Compound & Space group & Case & Theory & Remark & Result \\
\hline
Ca3CdO2S2 & Pmm2 & - & DFT-r2SCAN & doubtful & hole mass (harmonic mean over directions) 0.750 m_e \\
HfWTi$_{2}$O$_{8}$ & - & (100) slab, ~10 Å thick ({100} of the parent tetragonal lattice) & DFT-HSE06 & - & largest spin moment on one atom 0.729 μB \\
Li$_{3}$Ta$_{2}$NbCo$_{3}$Al$_{3}$ & No. 44 & - & WC & doubtful: it includes the strain energy of another functional's geometry & energy of mixing from LiTaCoAl and LiNbCoAl in the F-43m structure -0.306 meV/atom \\
RbGeF$_{2}$Cl & No. 11 & (010) surface plane, 12.0 Å slab & r²SCAN-L & - & ionization potential 6.01 eV \\